{"formula": "splitting of surface-bound MoF5 into adsorbed MoF4 and one fluorine adatom on the silicon-terminated (110) face of Mo3Si precovered with 17.7 molybdenum atoms per square nanometer", "case": "slab area 1.35 × 10⁻¹⁴ cm² per cell", "xc": "rev-vdW-DF2", "remark": "this method missed its lab check on clean surfaces' barriers; an adsorbed state may be short-lived; it may split as it lands; further bonds break past the saddle", "intrinsic activation energy of the surface step, from the adsorbed reactant [eV]": 0.00}
{"formula": "fourth intermediate in the aqueous cleavage of the Si-N bond of Si(NHSiH3)(NH2)2-NH2 (a cluster model of silicon nitride) by HF with HCl", "case": "3 further explicit waters, etchant at 1 mol/L, its parts already together, associative path; at this point: adduct", "xc": "ωB97M-V/SMD//B3LYP-D4", "Wiberg bond index of the Si–N bond to the leaving group": 0.44, "central Si atomic charge (IAO) [e]": 1.74, "intrinsic atomic orbital (IAO) charge of the departing nitrogen [e]": -0.76, "WBI(Si–O, new bond)": 0.72}
{"formula": "pristine (101) facet of anatase TiO2", "case": "surface Ti atom (bonded to 5 O, and to F of the adsorbate; 0.4 Å below the adsorbate-free surface's top heavy atom; one of 2 alike) beside reacted XeF2 (split into Xe (with no bond to the surface) and 2 × F (on Ti)), 0.86 nm⁻² coverage", "xc": "PBEsol ΔSCF on r2SCAN+rVV10 geometries", "remark": "its lab check passed, but had no case like this; other products may be lower; less sure, as electrons probably drifted into a level that the hole pulls down; less sure for a transition metal in a compound", "Ti 2p3/2 CLS relative to the substrate component [eV]": 0.14}
{"formula": "amorphous Hf2Si2O5N2", "case": "reaction Hf-O + H2 → Hf-H + H-O of one molecule with one Hf-O bond, at one 1.96 Å bond picked for a low transition state, with the attacked Hf bonded to 4 O and 2 N, and the leaving O to 1 Si and 1 Hf at an angle of 131° to the bond", "xc": "r2SCAN on r2SCAN+rVV10 geometries", "remark": "barely checked against measurements; a learned potential made the glass; probably about 0.2 eV too low, to judge by coupled cluster on molecules; the search is unsure in glasses with a metal; the attacked bond doesn't fully break", "energy of the transition state with respect to the separated reactants (free molecule and glass) [eV]": 1.10, "reaction barrier measured from the molecule's most stable state beside the bond [eV]": 0.73}
{"formula": "zircon-type ZrSiO4", "case": "(La_Zr–La_Zr) defect complex, charge +2, spin 2, about C2 symmetry, nucleus: Zr with 8 O at 2.05 to 2.30 Å, 2.11 Å from the atom with the most spin, mean of 2 alike", "xc": "r2SCAN on HSE06 geometries", "remark": "the defect's images may have set the spin's place; the isotropic part lacks core polarization; in a test radical the isotropic part was over 25% off the all-electron value", "anisotropic component (A∥ − A_iso)/2 of the ⁹¹Zr hyperfine tensor [MHz]": 0.12}
{"formula": "alpha-quartz silicon(IV) oxide", "sg": "P3221", "case": "(Ga_Si–Zr_Si) defect complex, charge 0, spin 1/2, about C1 symmetry, nucleus: Zr with 4 O at 1.90 to 2.05 Å, part of the defect, 2.05 Å from the atom with the most spin", "xc": "r2SCAN on HSE06 geometries", "remark": "HSE06, which gave the structure, may spread the hole too far; the isotropic part lacks core polarization; in a test radical the isotropic part was over 25% off the all-electron value", "anisotropic component (A∥ − A_iso)/2 of the ⁹¹Zr hyperfine tensor [MHz]": -5.98}
{"formula": "amorphous In-Zn oxide (In:Zn = 1:5)", "case": "In atom (with a share of the trapped electrons; neighbours O at 2.16, 2.17 and 2.21 Å; nearest metal Zn at 2.77 Å; 1.7 Å from the defect) at an O vacancy (charge 0; the missing O was bonded to 2 In and 2 Zn; nearest metals In at 1.7 Å, Zn at 1.9 Å, Zn at 2.1 Å, In at 2.9 Å and Zn at 3.2 Å)", "xc": "r2SCAN ΔSCF", "remark": "not checked against measurements; a learned potential made the glass; it may ionize in a larger cell", "In 3d XPS binding energy shift vs. the mean over In atoms in the defect-free film [eV]": -0.34}
{"formula": "dissociation of SiCl2F* into SiCl2* and F* on the Si-terminated HfSi(210) surface (lattice parameters b < c < a)", "xc": "optB88-vdW//rev-vdW-DF2", "remark": "the same calculation in rev-vdW-DF2 missed its lab check", "intrinsic activation energy of the surface step, from the adsorbed reactant [eV]": 0.57}
{"formula": "gallium monoarsenide", "case": "(Be_Ga–O_As) defect complex, charge 0, C3v symmetry, local vibrational mode: the highest of 3, 2-fold degenerate", "xc": "r2SCAN meta-GGA", "harmonic frequency ω [cm-1]": 561, "vibrational wavenumber in the harmonic approximation using a cell with 64 sites and a single k point [cm-1]": 567}
{"formula": "the reaction Al(CH3)2* + RhCl(CO)2* → Al(CH3)2Cl* + Rh(CO)2* on Rh(111)", "xc": "harmonic transition-state theory on RPBE//rev-vdW-DF2", "remark": "a ligand is bound by another atom than usual", "base-10 logarithm of the per-site reverse rate constant in s⁻¹ at 300 °C and unit coverages": 12.4}
{"formula": "alpha-AlF3 (01-12), 6-fold coordinated site", "case": "ligand transfer F* + AlCl(CH3)2 → Cl* + AlF(CH3)2, which hands Cl to a top Al atom (originally bonded to 6 F; already with 2 Cl in place of as many F), periodic surface cell, 1.92 nm² in area", "xc": "ωB97M-V//r2SCAN+rVV10", "remark": "not checked against measurements; the ligand ends on another atom", "energy of reaction between the separated reactants and the separated products [eV]": 0.10}
{"formula": "antiferrodistortive strontium titanium oxide", "case": "Ni_Ti, overall spin moment 1 μB when the defect charge is -1, 2 μB when it is -2", "xc": "HSE06 hybrid DFT", "remark": "one charge is never the lowest (negative U); a lower electronic state was found; depends on the cell's size; may include a distortion of the host itself; such values missed their lab check", "0 K emission peak width (FWHM) for capture of a CBM electron by the -1 charge state [eV]": 0.61}
{"formula": "In3AlAs4", "sg": "P-43m", "case": "vanadium (V, which isn't a vacancy) on Al's site, an ordered alloy", "xc": "DD-RSH-CAM", "remark": "this method missed its lab check", "highest stable charge state [e]": 0.00, "lowest stable charge state [e]": -1}
{"formula": "reaction cyclo[C(CH3)CH2CH2CHCH]* → MeCpH* + H* on Si-terminated ZrSi2(021) (axes c < a < b)", "case": "MeCpH: 1-methylcyclopentadiene", "xc": "rev-vdW-DF2", "remark": "not checked against measurements", "reaction energy E_rxn, non-interacting separate adsorbates [eV]": -0.13}
{"formula": "InAlP2", "sg": "P-4m2", "case": "Sc_Al, at the chemical-potential limit giving the lowest formation energy, Δμ(Sc) = -3.39 eV, Δμ(Al) = -1.49 eV (elemental references)", "xc": "r2SCAN with HSE06 band edges", "remark": "not checked against measurements", "formation energy at the VBM for charge state 0 [eV]": 1.31, "formation energy at the VBM for charge state -1 [eV]": 3.67, "formation energy (EF = Eg/2) [eV]": 1.31}
{"formula": "Mn interstitial in hydrogenated amorphous silicon nitride (a-SiN:H, 20 at.% H)", "case": "charge state +3, averaged over the lowest-energy site in each cell", "xc": "r2SCAN meta-GGA", "remark": "the glass is a bond-switching model; the guest binds to a flaw of the glass in some cells", "electrons lost by Mn according to Bader charge analysis [e]": 1.54, "net magnetic moment (spin) [μ_B]": 4}
{"formula": "Ta(110) (clean surface)", "case": "C atom (in C5H5; bonded to H and 2 C, and to Ta of the surface) of the adsorbed product of the step RuCp2 → Ru(C5H5)* + C5H5*, 0.81 nm⁻² coverage", "xc": "r2SCAN+rVV10", "remark": "the product may have lower forms", "interatomic distance between bonded C and H atoms [Å]": 1.08, "shortest C–C bond [Å]": 1.45, "longest C–C bond length [Å]": 1.46, "r(C_ads–Ta_surf) [Å]": 2.22, "height above the topmost non-hydrogen atom of the adsorbate-free surface [Å]": 2.4}
{"formula": "amorphous In-Ga-Zn oxide (In:Ga:Zn = 1:3:6)", "case": "O atom (neighbours Zn at 1.95 Å (which has 4 O), Zn at 1.97 Å (4 O), In at 2.14 Å (5 O), In at 2.28 Å (4 O); 3.15 Å from the defect) at an O vacancy (charge 0; the missing O was bonded to 3 In and 1 Zn; nearest metals In at 2.0 Å, Zn at 2.4 Å, In at 2.5 Å, In at 2.5 Å and In at 3.0 Å)", "xc": "LAK ΔSCF on r2SCAN geometries", "remark": "not checked against measurements; a learned potential made the glass; it may ionize in a larger cell", "O 1s XPS binding energy shift vs. the mean over O atoms in the defect-free film [eV]": -0.60}
{"formula": "Si2N2O", "case": "recoiling N atom, sinoite structure, axes c < b < a, bonded to 3 Si, 200-atom cell at 0 K, kicked about 3° off [-100], 76° from pointing at a bonded neighbour, on a line that passes 0.2 Å from the N atom 3.9 Å ahead, one trajectory after a recoil of 18.8 eV", "xc": "r2SCAN meta-GGA", "remark": "not checked against measurements", "stored energy of the relaxed damage [eV]": 8.21}
{"formula": "Sb substituting for Mo in amorphous MoN", "case": "averaged over the different sites", "xc": "RPBE on r2SCAN geometries", "remark": "not checked against measurements; a learned potential made the glass; some hops differ from the host atom's; only 1 site gave a value; sites were chosen for an easy hop of the host's atom", "solute–vacancy binding energy for an adjacent Mo vacancy (positive = attraction) [eV]": 1.36, "activation energy offset from molybdenum self-diffusion by vacancy hopping (migration energy difference minus vacancy binding energy) [eV]": -2.19}
{"formula": "outward diffusion of F at the Nb(110) surface", "case": "1.6 F atoms/nm², from its most stable site 2.15 to 4.3 Å deep to that up to 2.15 Å deep", "xc": "BEEF-vdW + harmonic transition-state theory on rescaled rev-vdW-DF2 geometries and vibrations", "remark": "not checked against measurements", "decadic logarithm of the 200 °C rate coefficient in s⁻¹": 4.0, "decadic logarithm of the 300 °C rate coefficient in s⁻¹": 5.6, "decadic logarithm of the 400 °C rate coefficient in s⁻¹": 6.6}
{"formula": "O on N's site with added H near the interface of Al2SiO5 on GaN(0001)", "case": "4.1 Å into the GaN from interface 1, the Ga face, (0001), of GaN against Al2SiO5", "xc": "TASK", "remark": "one site in one model; its depth differs with its charge; the same calculation in HSE06 missed its lab check", "thermodynamic charge transition level ε(+2/0) referenced to the GaN valence band maximum [eV]": 1.88}
{"formula": "dissociation of adsorbed CH3OH to adsorbed CH3 and OH on the Ir(111) surface with CH2CHCH2 preadsorbed at a coverage of 2.9 nm⁻²", "case": "slab area 1.03 × 10⁻¹⁴ cm² per cell", "xc": "harmonic transition-state theory on optB88-vdW//rev-vdW-DF2", "remark": "the same calculation in rev-vdW-DF2 missed its lab check on clean surfaces' barriers; the program warned about an electronic state; a lower path, on which other bonds change too, may exist", "log10(kf/s⁻¹) at 200 °C": -7.8, "log10(kf/s⁻¹) at 300 °C": -4.3, "log10(kf/s⁻¹) at 400 °C": -1.8, "base-10 logarithm of the per-site reverse rate constant in s⁻¹ at 300 °C and unit coverages": -4.1, "log10 of the unblocked reaction probability per gas-surface encounter at 300 °C (no blocking by the layer)": -15.1}
{"formula": "suspended 6-cation-layer-thick TiO2 membrane cut parallel to the (101) plane of anatase (I41/amd)", "case": "2 × 1 lateral supercell, no passivation, Ta_Ti ×1 and N_O ×1 per 39 Å² cell, dopants in the outermost cation plane", "xc": "r2SCAN+rVV10", "remark": "not checked against measurements", "mean doping-induced bond-vector change in cation layer 1 from the dopant-side face [Å]": 0.07, "mean doping-induced bond-vector change in cation layer 2 from the dopant-side face [Å]": 0.05, "mean doping-induced bond-vector change in cation layer 3 from the dopant-side face [Å]": 0.02, "mean doping-induced bond-vector change in cation layer 4 from the dopant-side face [Å]": 0.01, "mean doping-induced bond-vector change in cation layer 5 from the dopant-side face [Å]": 0.01, "mean doping-induced bond-vector change in cation layer 6 from the dopant-side face [Å]": 0.00}
{"formula": "4H-SiC", "sg": "P63mc", "case": "C on Si's site next to Sc on Si's site, 4H polytype, charge 0, spin 1/2, on the hexagonal site of Si and the quasi-cubic site of Si, about Cs symmetry, nucleus: Si with 4 C at 1.84 to 1.88 Å, 1.86 Å from the atom with the most spin, mean of 2 alike", "xc": "HSE06 hybrid DFT", "remark": "the isotropic part lacks core polarization", "smallest-magnitude principal value of the ²⁹Si hyperfine tensor [MHz]": 28.0, "²⁹Si A-tensor principal component of second-largest magnitude [MHz]": 28.9, "²⁹Si principal hyperfine coupling constant of largest magnitude [MHz]": 30.5}
{"formula": "Si vacancy near the interface of coherently strained Si0.75Ge0.25 on a Si(001) substrate", "case": "z = 3.4 Å into Si, with z = 0 at interface 1", "xc": "r2SCAN meta-GGA", "remark": "one site in one model; shallow levels aren't counted; a nearby site is lower; a lower state of another sort isn't counted", "equilibrium charge state with EF = E_VBM of Si0.75Ge0.25 [e]": 0.00, "stable charge state at the CBM of Si0.75Ge0.25 [e]": -2}
{"formula": "bromellite (beryllium monoxide)", "case": "v_O, spin magnetic moments of 1 and 0 μB in charge states -3 and -4, respectively, metastable in charge state -3", "xc": "HISS", "remark": "one charge is never the lowest (negative U); the same atoms are lower as another defect; an unsure charge correction; one vibration describes it poorly; such values missed their lab check", "HR factor, q = -3, starting at the q = -4 geometry": 24, "effective harmonic phonon energy of the q = -3 potential energy curve in the -3/-4 configuration coordinate diagram [meV]": 77, "HR factor, q = -4, starting at the q = -3 geometry": 20, "effective harmonic phonon energy of the q = -4 potential energy curve in the -3/-4 configuration coordinate diagram [meV]": 62}
{"formula": "F diffusion along the coincident-site Cu(111)/Si3N4(0001) heterointerface (β-Si3N4)", "case": "9:1 lattice match, 0° rotation, strains of -0.3% and -0.3% in Si3N4", "xc": "r2SCAN meta-GGA", "remark": "this method missed its lab check; an idealized interface", "excess energy of F on a substitutional site over the most favorable F configuration there [eV]": 0.00, "energy of the F–vacancy pair on the Cu lattice sites above the F ground-state configuration there [eV]": 0.03, "energy of the F interstitial relative to the lowest-energy F configuration there [eV]": 0.14}
{"formula": "monoclinic HfO2", "sg": "P21/c", "case": "Ba on Hf's site next to S on O's site, charge +2, at a 3-fold site of O, C1 symmetry, atom: the defect's S, with 2 O, 3 Hf and 1 Ba as neighbours", "xc": "RPBE at r2SCAN's lattice", "highest single-atom vibrational wavenumber with all other atoms frozen [cm-1]": 522}
{"formula": "calcium difluoride", "sg": "Fm-3m", "case": "Sr_Ca, at the chemical-potential limit giving the lowest formation energy, Δμ(Sr) = 0 eV, Δμ(Ca) = -0.02 eV (elemental references)", "xc": "r2SCAN with HSE06 band edges", "remark": "not checked against measurements", "formation energy at the VBM for charge state 0 [eV]": 0.19, "formation energy (EF = Eg/2) [eV]": 0.19}
{"formula": "Mg_Mo at the (112)[1-10] STGB in C11b MoSi2", "case": "solute coverage 1.22 atoms/nm²", "xc": "r2SCAN meta-GGA", "remark": "not checked against measurements", "minimum E_seg with respect to an equivalent bulk MoSi2 site (negative if bound) [eV]": -1.19}
{"formula": "an antiparallel bilayer of MgBr2 in AbC CbA stacking", "case": "sites lettered from the bottom, anions in capitals", "xc": "r2SCAN+rVV10", "remark": "not checked against measurements", "stacking energy with respect to AbC AcB [meV per unit cell]": 50.86, "interlayer distance between facing atomic planes [Å]": 3.904}